Relaxed structures from a DFT study of these cases:
- an N dangling bond (backed by two Si and one Ga) with O in place of the N near the interface of Si3N4 on the polar faces of GaN
- an N dangling bond (backed by two Si and one Ga) near the interface of Si3N4 on the polar faces of GaN

They can include metastable forms and reference structures, such as a clean host or a free molecule. Learned potentials proposed many of the starting structures, and made any amorphous part.

A periodic cell (Ga75H20N145OSi50), relaxed in HSE06:
291
Lattice="11.4786 0 0 -0.4415 11.4701 0 -0.2932 -0.2245 23.9293" pbc="T T T"
H 7.243 10.297 0.02
N 10.16 1.232 0.442
N 0.029 6.63 0.536
N 9.184 4.406 0.682
N 6.993 1.965 0.815
N 3.839 2.714 0.836
N 0.762 3.567 0.831
N 6.131 4.981 0.762
N 2.165 8.857 0.835
N 10.537 9.636 0.788
N 4.303 11.087 0.773
N 1.685 0.432 0.858
N 3.055 5.776 0.884
N 8.304 7.357 0.927
N 5.264 8.078 0.899
N 7.416 10.401 1.008
Ga 8.739 2.499 1.25
Ga 10.134 7.839 1.349
Ga 9.229 10.972 1.316
Ga 6.529 0.269 1.447
Ga 0.402 1.681 1.357
Ga 5.69 3.173 1.407
Ga 10.951 4.875 1.411
Ga 4.753 6.26 1.417
Ga 1.779 7.029 1.365
Ga 0.839 10.182 1.392
Ga 3.376 0.901 1.451
Ga 2.582 4.082 1.464
Ga 7.845 5.561 1.456
Ga 3.916 9.337 1.492
Ga 6.999 8.614 1.561
N 0.352 1.741 3.336
N 8.796 2.503 3.269
N 10.965 4.831 3.334
N 10.104 7.844 3.312
N 9.217 10.936 3.297
N 6.531 0.192 3.401
N 3.474 0.945 3.403
N 5.652 3.259 3.369
N 2.568 3.997 3.407
N 7.873 5.548 3.378
N 4.814 6.314 3.387
N 1.689 7.087 3.352
N 3.908 9.362 3.411
N 0.812 10.12 3.365
N 7.001 8.611 3.465
Ga 1.68 0.449 3.982
Ga 10.089 1.234 3.99
Ga 7.01 1.993 3.954
Ga 3.899 2.731 4.027
Ga 0.8 3.508 3.995
Ga 9.21 4.266 3.979
Ga 6.101 5.027 4.02
Ga 3.021 5.803 3.978
Ga -0.055 6.599 4.015
Ga 8.349 7.332 4.016
Ga 2.12 8.858 4.021
Ga 10.527 9.644 3.975
Ga 7.454 10.425 4.007
Ga 5.227 8.081 4.058
Ga 4.342 11.154 4.055
N 7.004 1.982 5.93
N 9.212 4.271 5.931
N 3.019 5.8 5.945
N 10.523 9.642 5.934
N 1.684 0.452 5.957
N 10.089 1.218 5.953
N 3.899 2.737 5.978
N 0.806 3.507 5.951
N 6.112 5.027 5.963
N -0.07 6.578 5.962
N 8.339 7.34 5.958
N 5.224 8.091 5.992
N 2.128 8.869 5.969
N 7.45 10.409 5.96
N 4.34 11.153 5.999
Ga 6.556 0.203 6.598
Ga 3.443 0.959 6.619
Ga 0.376 1.728 6.617
Ga 8.76 2.488 6.581
Ga 5.67 3.238 6.59
Ga 2.573 4.018 6.597
Ga 10.977 4.784 6.589
Ga 7.882 5.548 6.562
Ga 4.78 6.294 6.597
Ga 1.709 7.079 6.592
Ga 10.1 7.873 6.6
Ga 7 8.62 6.578
Ga 3.891 9.365 6.612
Ga 0.804 10.145 6.614
Ga 9.211 10.906 6.61
N 8.757 2.492 8.535
N 5.663 3.23 8.546
N 10.989 4.784 8.54
N 7.877 5.559 8.499
N 4.784 6.28 8.546
N 1.714 7.079 8.534
N 10.104 7.897 8.55
N 6.991 8.622 8.523
N 6.544 0.189 8.562
N 3.442 0.957 8.574
N 0.383 1.724 8.588
N 2.574 4.011 8.558
N 3.889 9.348 8.552
N 0.81 10.137 8.582
N 9.207 10.902 8.571
Ga 9.203 4.296 9.127
Ga 6.126 5.013 9.149
Ga -0.058 6.594 9.138
Ga 8.331 7.349 9.121
Ga 5.229 8.073 9.142
Ga 10.084 1.222 9.191
Ga 6.995 1.972 9.179
Ga 3.889 2.739 9.212
Ga 0.829 3.507 9.24
Ga 3.009 5.792 9.201
Ga 2.128 8.851 9.218
Ga 7.437 10.391 9.194
Ga 4.314 11.132 9.181
Ga 1.697 0.432 9.269
Ga 10.54 9.672 9.282
N 9.197 4.336 11.049
N 8.339 7.37 11.034
N 10.058 1.236 11.13
N 6.142 4.975 11.109
N 3.002 5.792 11.148
N -0.064 6.627 11.057
N 5.241 8.027 11.079
N 4.275 11.078 11.117
N 1.699 0.411 11.234
N 6.998 1.958 11.157
N 3.895 2.742 11.177
N 0.827 3.521 11.236
N 2.139 8.822 11.175
N 7.417 10.39 11.168
N 10.544 9.735 11.315
Ga 6.464 0.157 11.723
Ga 8.781 2.562 11.703
Ga 5.67 3.206 11.707
Ga 10.958 4.86 11.656
Ga 7.875 5.616 11.721
Ga 4.792 6.233 11.715
Ga 10.086 7.889 11.731
Ga 6.992 8.575 11.706
Ga 3.924 9.264 11.745
Ga 0.351 1.7 11.84
Ga 1.669 7.043 11.816
Ga 3.463 0.937 11.871
Ga 2.602 4.042 11.93
Ga 9.12 10.998 11.865
Ga 0.921 10.097 12
H 3.579 1.041 13.437
H 0.227 1.504 13.385
N 8.991 2.947 13.541
N 6.106 0.11 13.559
N 10.794 5.197 13.587
N 8.092 5.773 13.628
N 5.044 6.031 13.606
N 9.994 7.816 13.627
N 6.973 8.252 13.591
N 1.394 7.12 13.738
N 4.057 8.634 13.736
N 2.953 4.271 13.803
N 9.014 0.016 13.946
O 5.437 3.041 13.914
H -0.019 4.535 14.009
N 1.565 9.803 13.957
Si 9.149 4.565 14.079
Si 8.4 7.409 14.147
H 4.275 9.559 14.134
Si 5.499 7.557 14.193
Si -0.225 6.83 14.261
Si 4.566 4.582 14.371
H 0.459 2.659 14.461
Si 2.377 8.325 14.48
H 9.305 10.986 14.496
Si 5.656 1.429 14.616
Si 6.949 11.225 14.63
Si 8.853 1.741 14.72
N 0.559 3.402 15.154
N 7.279 1.418 15.32
Si 2.177 3.914 15.273
Si 0.902 10.595 15.251
N 1.534 0.801 15.511
N 9.212 4.319 15.744
N 10.679 10.651 15.673
N 4.68 0.507 15.906
N 10.116 1.84 15.916
N 3.365 2.753 15.862
N 5.693 7.644 15.901
N 8.466 7.86 15.852
N 6.578 10.186 15.909
N -0.392 6.785 16.011
N 4.722 4.812 16.093
Si 10.624 3.463 16.172
N 2.805 8.038 16.169
Si -0.086 0.805 16.282
Si 3.031 1.185 16.278
H 9.033 5.098 16.36
N 1.955 5.259 16.401
Si 7.034 8.597 16.423
Si 9.802 7.581 16.893
Si 4.378 7.933 16.895
N 1.287 10.022 16.89
Si 5.271 10.881 16.91
Si 4.535 3.336 17.003
H 6.429 2.074 17.088
Si 3.452 5.392 17.198
Si 0.496 5.755 17.152
Si -0.363 10.196 17.292
N 4.243 9.587 17.507
N 11.075 4.218 17.613
Si 2.511 9.164 17.593
N 5.694 2.362 17.738
H 6.813 6.048 17.84
N 2.597 1.359 17.925
N 10.301 8.913 17.931
N -0.137 0.311 18.002
N 9.401 6.431 18.087
N 4.071 6.698 18.094
N 7.08 8.775 18.14
N 6.847 0.122 18.172
N 3.498 4.01 18.212
H 2.057 0.614 18.338
N 0.605 6.751 18.584
H 8.751 2.144 18.667
Si 7.931 5.991 18.795
Si 2.677 2.73 18.941
Si 7.369 10.363 18.872
Si 10.068 3.892 19.049
N 9.659 2.21 19.117
Si 5.907 1.275 19.158
N 8.36 4.427 19.341
N 2.115 8.847 19.328
Si 10.371 0.684 19.415
Si 10.57 6.515 19.371
N 8.98 10.674 19.492
Si 10.11 9.298 19.631
Si 6.504 8.127 19.706
Si 4.279 6.276 19.816
Si 1.605 7.267 19.933
N 4.982 -0.069 19.953
N 1.305 3.031 19.968
N 3.821 2.291 20.121
N 10.935 4.981 20.074
N 5.43 4.902 20.177
N 7.499 6.863 20.241
N 2.567 5.864 20.267
N 9.897 7.775 20.314
N 4.897 7.926 20.26
N 6.643 9.753 20.31
N 6.403 2.478 20.372
Si 7.114 4.045 20.438
N 2.143 0.32 20.501
Si 1.129 4.66 20.61
N -0.023 9.89 20.579
Si 1.722 10.063 20.569
Si 3.777 0.73 20.799
Si 4.901 3.362 20.759
Si 4.786 9.738 20.796
N 10.994 0.935 21.135
Si 1.135 1.601 21.051
H -0.38 10.701 21.096
N 0.696 7.362 21.545
Si 8.692 7.373 21.463
H 0.15 8.221 21.494
N 3.143 9.886 21.663
Si 7.265 10.09 21.909
N 8.373 0.277 22.147
N 7.365 4.304 22.174
N 0.775 4.829 22.319
N 8.201 8.741 22.318
N 4.519 3.63 22.415
N 9.545 6.026 22.357
N 5.534 10.145 22.395
H 7.569 0.822 22.474
N 4.075 0.935 22.474
Si 9.81 1.256 22.501
N 1.678 2.301 22.536
N 10.123 3.031 22.522
H 5.487 6.115 22.564
Si -0.168 6.234 22.638
Si 8.971 4.396 22.836
Si 5.787 4.719 22.94
Si 3.428 2.402 23.044
Si 0.38 3.351 23.039
Si 4.055 10.825 22.951
H 1.926 8.634 23.745
H 10.175 9.395 23.699
H 7.961 7.29 23.847
H 5.012 7.905 23.811

A periodic cell (Ga75H20N145OSi50, charge +2), relaxed in HSE06:
291
Lattice="11.4786 0 0 -0.4415 11.4701 0 -0.2932 -0.2245 23.9293" pbc="T T T"
H 7.219 10.321 0.026
N 10.162 1.231 0.446
N 0.032 6.63 0.534
N 9.183 4.403 0.682
N 6.99 1.97 0.813
N 3.84 2.718 0.833
N 0.761 3.567 0.833
N 6.128 4.984 0.751
N 2.167 8.866 0.831
N 10.537 9.641 0.784
N 4.302 11.096 0.778
N 1.684 0.447 0.911
N 3.051 5.781 0.919
N 8.302 7.361 0.923
N 5.262 8.086 0.893
N 7.412 10.41 1.011
Ga 8.734 2.504 1.254
Ga 10.129 7.844 1.345
Ga 9.226 10.975 1.318
Ga 0.38 1.7 1.374
Ga 5.694 3.181 1.411
Ga 10.947 4.88 1.413
Ga 4.77 6.272 1.413
Ga 1.764 7.048 1.371
Ga 0.833 10.173 1.395
Ga 6.53 0.279 1.458
Ga 3.397 0.912 1.466
Ga 2.574 4.068 1.469
Ga 7.846 5.566 1.45
Ga 3.918 9.345 1.496
Ga 6.999 8.621 1.558
N 0.351 1.754 3.345
N 8.794 2.516 3.269
N 10.965 4.843 3.333
N 1.688 7.101 3.348
N 10.105 7.857 3.306
N 9.217 10.949 3.296
N 6.529 0.208 3.408
N 3.473 0.961 3.413
N 5.65 3.274 3.37
N 2.568 4.013 3.409
N 7.872 5.56 3.372
N 4.811 6.328 3.379
N 3.907 9.378 3.413
N 0.813 10.137 3.363
N 7.001 8.624 3.461
Ga 1.679 0.465 3.99
Ga 10.081 1.247 3.992
Ga 7.011 2.01 3.956
Ga 3.902 2.749 4.034
Ga 0.796 3.526 3.998
Ga 9.207 4.279 3.979
Ga 6.103 5.043 4.018
Ga 3.022 5.82 3.979
Ga -0.059 6.612 4.014
Ga 8.349 7.345 4.01
Ga 2.122 8.873 4.019
Ga 10.522 9.656 3.971
Ga 7.454 10.438 4.006
Ga 5.23 8.098 4.053
Ga 4.344 11.169 4.063
N 7.004 2.007 5.929
N 9.211 4.29 5.932
N 3.017 5.824 5.944
N 10.525 9.662 5.93
N 1.685 0.475 5.969
N 10.085 1.242 5.956
N 3.899 2.762 5.989
N 0.805 3.53 5.953
N 6.112 5.053 5.961
N -0.07 6.598 5.96
N 8.342 7.362 5.95
N 5.224 8.114 5.986
N 2.127 8.889 5.966
N 7.452 10.431 5.958
N 4.339 11.179 6.011
Ga 6.565 0.231 6.591
Ga 3.443 0.985 6.622
Ga 0.368 1.753 6.61
Ga 8.755 2.512 6.588
Ga 5.678 3.265 6.588
Ga 2.57 4.047 6.591
Ga 10.972 4.807 6.589
Ga 7.885 5.574 6.556
Ga 4.779 6.322 6.592
Ga 1.706 7.101 6.591
Ga 10.098 7.892 6.595
Ga 7.004 8.64 6.568
Ga 3.891 9.383 6.601
Ga 0.803 10.16 6.605
Ga 9.215 10.927 6.603
N 8.743 2.517 8.548
N 5.672 3.269 8.548
N 10.985 4.809 8.545
N 7.884 5.593 8.492
N 4.778 6.322 8.54
N 1.71 7.109 8.538
N 10.106 7.921 8.548
N 6.996 8.649 8.514
N 3.887 9.377 8.546
N 6.554 0.222 8.559
N 3.443 0.994 8.61
N 0.373 1.757 8.588
N 2.569 4.048 8.559
N 0.81 10.157 8.581
N 9.219 10.929 8.565
Ga 9.195 4.322 9.129
Ga 6.132 5.065 9.138
Ga -0.062 6.619 9.139
Ga 8.332 7.378 9.12
Ga 5.238 8.112 9.134
Ga 4.343 11.148 9.131
Ga 1.662 0.454 9.221
Ga 10.071 1.25 9.189
Ga 6.983 2.003 9.212
Ga 3.907 2.809 9.179
Ga 0.823 3.54 9.235
Ga 3.01 5.83 9.191
Ga 2.132 8.878 9.216
Ga 7.449 10.416 9.174
Ga 10.538 9.689 9.274
N 8.346 7.409 11.04
N 10.056 1.265 11.132
N 9.184 4.357 11.055
N 6.14 5.064 11.07
N -0.064 6.649 11.064
N 5.25 8.104 11.075
N 7.44 10.42 11.136
N 4.291 11.115 11.105
N 1.689 0.437 11.246
N 6.961 1.983 11.204
N 3.909 2.8 11.194
N 0.827 3.551 11.245
N 3.007 5.822 11.151
N 2.15 8.852 11.181
N 10.558 9.755 11.313
Ga 3.469 0.989 11.464
Ga 6.494 0.158 11.742
Ga 8.759 2.582 11.707
Ga 10.94 4.885 11.66
Ga 7.868 5.656 11.713
Ga 4.803 6.314 11.684
Ga 10.089 7.912 11.739
Ga 7.008 8.623 11.707
Ga 0.328 1.743 11.846
Ga 5.706 3.329 11.81
Ga 1.668 7.069 11.808
Ga 3.93 9.305 11.768
Ga 9.136 11.013 11.847
Ga 2.596 4.081 11.907
Ga 0.916 10.101 12.004
H 0.237 1.518 13.387
N 5.676 11.107 13.534
N 8.952 2.934 13.554
O 5.621 3.638 13.646
N 10.763 5.19 13.594
N 8.067 5.8 13.629
N 4.909 6.263 13.592
N 10.005 7.819 13.64
N 7.007 8.339 13.617
N 1.409 7.098 13.748
H 4.517 1.651 13.773
N 4.032 8.743 13.762
N 9.049 -0.051 13.921
N 2.987 4.296 13.85
H -0.06 4.516 14.008
N 1.539 9.784 13.96
Si 9.096 4.559 14.086
H 4.207 9.691 14.117
Si 8.407 7.42 14.162
Si 5.484 7.723 14.205
Si 4.669 4.755 14.312
Si -0.234 6.812 14.273
H 0.454 2.654 14.456
Si 2.388 8.323 14.493
H 9.372 10.952 14.456
Si 5.525 0.91 14.568
Si 7.013 10.992 14.585
Si 8.772 1.673 14.673
N 7.167 1.253 15.133
N 0.545 3.386 15.165
Si 2.148 3.925 15.32
Si 0.881 10.563 15.264
N 1.516 0.775 15.501
N 10.666 10.617 15.691
N 3.338 2.724 15.839
N 9.178 4.319 15.752
N 10.055 1.81 15.885
N 5.698 7.637 15.912
N 8.48 7.825 15.875
N 4.611 0.291 15.957
N -0.38 6.764 16.022
N 6.632 10.128 15.991
N 4.726 4.813 16.06
Si 10.576 3.437 16.163
N 2.817 8.022 16.179
Si -0.137 0.783 16.269
Si 3.022 1.111 16.273
H 9.03 5.107 16.365
N 1.958 5.244 16.433
Si 7.058 8.535 16.484
Si 4.597 3.319 16.934
Si 9.821 7.561 16.913
Si 4.386 7.891 16.921
N 1.298 10.007 16.9
H 6.404 1.944 17.008
Si 5.288 10.779 16.987
Si 3.475 5.367 17.202
Si 0.48 5.726 17.17
Si -0.355 10.182 17.314
N 11.061 4.183 17.605
Si 2.515 9.135 17.615
N 4.259 9.505 17.586
N 5.69 2.273 17.661
N 2.573 1.34 17.907
H 6.823 6.034 17.854
N -0.134 0.308 18.001
N 10.319 8.894 17.951
N 9.415 6.412 18.105
N 4.085 6.657 18.107
N 6.85 0.079 18.195
H 1.852 0.694 18.211
N 3.544 3.944 18.151
N 7.1 8.723 18.189
N 0.607 6.721 18.596
H 8.723 2.125 18.719
Si 7.942 5.975 18.809
Si 2.702 2.699 18.933
Si 7.383 10.326 18.9
Si 10.065 3.866 19.05
N 9.653 2.187 19.12
Si 5.896 1.249 19.154
N 8.369 4.407 19.34
N 2.109 8.819 19.339
Si 10.368 0.667 19.427
Si 10.576 6.49 19.394
N 8.991 10.651 19.503
Si 10.119 9.275 19.65
Si 4.29 6.256 19.835
Si 6.513 8.092 19.75
Si 1.611 7.239 19.94
N 4.987 -0.104 19.954
N 1.345 3.012 19.969
N 3.87 2.246 20.074
N 10.95 4.946 20.076
N 5.433 4.875 20.162
N 6.417 2.46 20.342
N 2.575 5.828 20.258
N 7.509 6.824 20.27
N 9.903 7.753 20.331
N 4.902 7.894 20.288
N 6.649 9.724 20.336
Si 7.127 4.024 20.436
N 2.147 0.304 20.486
Si 1.146 4.636 20.613
N -0.017 9.872 20.597
Si 1.725 10.045 20.573
Si 3.781 0.697 20.793
Si 4.915 3.334 20.75
Si 4.792 9.716 20.811
Si 1.14 1.579 21.05
N 11 0.921 21.137
H -0.376 10.684 21.111
N 0.707 7.335 21.544
Si 8.701 7.349 21.484
H 0.172 8.202 21.499
N 3.144 9.878 21.669
Si 7.272 10.07 21.931
N 8.379 0.259 22.156
N 7.365 4.28 22.171
N 0.79 4.809 22.323
N 8.208 8.719 22.335
N 4.516 3.614 22.399
N 9.556 6 22.359
N 5.535 10.13 22.41
H 7.575 0.804 22.485
N 4.075 0.926 22.466
Si 9.811 1.243 22.508
N 1.674 2.274 22.543
N 10.125 3.017 22.523
H 5.484 6.099 22.541
Si -0.16 6.214 22.643
Si 8.972 4.378 22.838
Si 5.788 4.706 22.93
Si 3.431 2.39 23.042
Si 0.377 3.334 23.04
Si 4.06 10.82 22.958
H 1.931 8.642 23.741
H 10.171 9.399 23.695
H 7.956 7.305 23.844
H 5.012 7.921 23.805
